DFT results

Formula, Case, Theory, Remark, Result
"4H-SiC(0001), with one H on each top Si atom, after adsorbing 4.1 HCl per nm²", 0.98 nm² cell, r2SCAN+rVV10, "a rebuilt layer, which a real surface needn't reach; on the hexagonally stacked one of this polytype's two terraces", Bader charge state (average net charge) of newly added Cl attached to 1 Si -0.78 e; mean Cl-Si bond length for added Cl bonded to 1 Si 2.060 Å
clean (0001) facet of Ru, "reaction HfCp(OMe)3 → C8H13HfO3* + H* (by C-H scission; HfCp(OMe)3 = (cyclopentadienyl)trimethoxohafnium) at a full inhibitor layer of acetic acid (bound by AcOH → C2H3O2* + ½ H2; 7.6 per nm²), less one molecule per cell,, lateral cell area 1.57 nm², under 10 Pa of gas", transition-state theory on optB88-vdW//r2SCAN+rVV10, not checked against measurements; assumes that the H is carried off; with estimated vibrations, "log10(r_net / s⁻¹) per site at 150 °C, competing reactions neglected -14.4; log10(r_net / s⁻¹) per site at 250 °C, competing reactions neglected -12.9; log10(r_net / s⁻¹) per site at 350 °C, competing reactions neglected -11.8"